compound & symmetry & system & theory & result \\
\hline
L12 Pt3Ag & Pm-3m & Y substituting for Ag, 25% Y & MN15-L & mean density of states in a window of roughly ±0.4 eV centred on E$_F$ 0.790 states/eV per atom \\
ordered Ba$_{0.75}$Sr$_{0.25}$Si$_2$ & P$\bar{3}$m1 & - & r2SCAN & mean density of states in a window of roughly ±0.4 eV centred on E$_F$ 0.245 states/eV per atom; VRH shear modulus G 41.62 GPa; polycrystalline Young's modulus (Hill) 100.4 GPa; C11 127.2 GPa; C12 34.74 GPa; C13 28.51 GPa \\